DFT results

Crystal  Symmetry  System  Method  Remark  Result
Ga1 Li1 P3 Ta1  #40  lattice parameters set to LiAlTaP3 values  DFT-PBE  -  N(E) within ~0.4 eV of E_F 0.333 states/eV per atom
WC-type NbN  -  uniaxial [1-100] strain of +3%, laterally clamped  DFT-PBEsol  -  nearest-neighbor distance averaged over all atoms 2.227 angstrom; shortest N nearest-neighbour distance 2.227 angstrom; maximum first-shell bond length around nitrogen 2.250 angstrom
Mg1 O3 Zr1  #8  -1.2% isotropic strain within the (001) plane  rigid-ion Morse (force field)  -  E_strain 2.990 meV atom⁻¹; average in-plane normal stress (+ tensile, − compressive) -3.311 GPa
InHgB2C2  P-3m1  -  rVV10  -  frequency of the lowest Γ-point optical mode (negative values denote imaginary frequencies) -88.78 1/cm
O8 Ru3 Ti1  #12  uniaxially strained by -1% along [001]  optB88-vdW  -  N(E) within ~0.4 eV of E_F 0.713 states/eV per atom; E_strain 0.242 meV atom⁻¹; uniaxial tensile stress (negative in compression) -0.743 GPa
Ge3 Si5 Ti3 W1  #3  -  PET-OMAD-S (machine-learned potential)  -  Hill shear modulus 107.3 GPa; aggregate Young's modulus Y (VRH) 259.4 GPa; VRH Poisson's ratio 0.208; polycrystalline P-wave velocity 6.613 km/s; polycrystalline transverse sound velocity 4.015 km/s; Debye temperature Θ_D from the average sound velocity 544.8 K
Ca2 N1  #166  -  LDA (VWN)  -  N(E) within ~0.2 eV of E_F 0.320 states/eV per atom; average v_F 4.339 10⁵ m/s
Sc2BiAlO6  R3  -  DFT-PBE  -  orientationally averaged effective hole mass (harmonic average) 1.751 m_e
FeCo6Pt7  P4/mmm  -  EAM (force field)  -  frequency of the lowest Γ-point optical mode (negative values denote imaginary frequencies) 31.13 1/cm
Al2 Cu1 Pt1 Ru2  #99  -  SevenNet-0 (machine-learned potential)  not the ground state  Hill shear modulus 37.90 GPa; aggregate Young's modulus Y (VRH) 107.8 GPa; elastic stiffness c11 248.0 GPa; elastic stiffness c12 213.1 GPa; elastic stiffness c13 218.4 GPa; elastic stiffness c33 269.1 GPa
La3Al3N2O6  Cm  -1.2% uniaxial strain along [001]  DFT-PBEsol  -  maximum first-shell bond length around aluminum 1.914 angstrom; average lateral strain 0.362 %
PtNi3Ge2Si2  Pm  +1.5% biaxial strain in the (001) plane, other dimensions held  DFT-PBE  -  N(E) within ~0.2 eV of E_F 0.313 states/eV per atom; E_strain 6.421 meV atom⁻¹; average in-plane normal stress (+ tensile, − compressive) 4.808 GPa
Mg2 O3 Zn1  #164  -  HSE06@PBE  -  calculated band gap E_g 4.97 eV
Ga3Al2NAs4  R3m  -  DFT (LDA)  -  N(E) within ~0.2 eV of E_F 0.075 states/eV per atom
RbTaO3  Amm2  -  DFT (LDA)  -  calculated lowest direct band-gap energy E_dir 2.551 eV
F6 Si1 Tl2  #225  -  DFT-r2SCAN  -  average volume per atom 16.7 Å3/atom